cubic BN, point defect Ni_B, charge 0, spin 3/2, about Td symmetry, nucleus: B with 4 N at 1.53 to 1.58 Å, 2.6 Å from the atom with the most spin, mean of 12 alike by DFT-HSE06 (remark: in a test radical the isotropic part was over 25% off the all-electron value) → isotropic hyperfine parameter a for ¹¹B -1.16 MHz, ¹¹B anisotropic hyperfine constant b (A∥ = a + 2b) 1.11 MHz